stannous metaphosphate (SnP<sub>2</sub>O<sub>6</sub>) in #146, P-site Si (Si<sub>P</sub>) (site 1 of 2), 25% Si-doped by PBEsol+D3(BJ) => total spin moment m<sub>s</sub> of the cell 0.998 μB, maximum atom-resolved spin moment 0.082 μB